DFT results

NaBiMo2O8 [I-4, no. 82] by r2SCANh => calculated lowest direct bandgap 4.15 eV, density 5.83 g cm⁻³, E_hull (compound itself excluded from the hull) -31 meV atom⁻¹ [experiment: density = 5.713 g/cm³ (scheelite-type, single crystal, calculated from X-ray cell)]
Mg4TeSe3 [P-6m2] by HSE => calculated lowest direct bandgap 2.10 eV
CsTlIn2Te4 [I422] by HSEsol => calculated lowest direct bandgap 2.30 eV, density 6.40 g cm⁻³, E_hull (compound itself excluded from the hull) 15 meV atom⁻¹
Rb2NiO3 [P-1, no. 2] by r2SCAN+U => calculated lowest direct bandgap 1.02 eV
KCdCl3 [Pnma, no. 62] by r²SCAN => calculated lowest direct bandgap 4.45 eV
Mn5F12 [P312, no. 149] by r2SCAN+U => calculated lowest direct bandgap 0.46 eV
pyrite FeS2 [Pa-3, no. 205] by HSE => calculated lowest direct bandgap 2.23 eV
CuZn2AlSe4 [P-42c, no. 112] by HSE => calculated lowest direct bandgap 2.23 eV
CrVAsO6 [P312, no. 149] by r²SCAN => calculated lowest direct bandgap 0.71 eV
RbBaLaWO6 [F-43m, no. 216] by HSE => calculated lowest direct bandgap 3.97 eV
K3InP2 [Ibam, no. 72] by HSEsol => calculated lowest direct bandgap 1.55 eV, density 2.65 g cm⁻³, E_hull (compound itself excluded from the hull) -28 meV atom⁻¹ [experiment: density = 2.58 g/cm³ (orthorhombic, X-ray density)]
CuAuI2 [P3121, no. 152] by HSE => calculated lowest direct bandgap 3.10 eV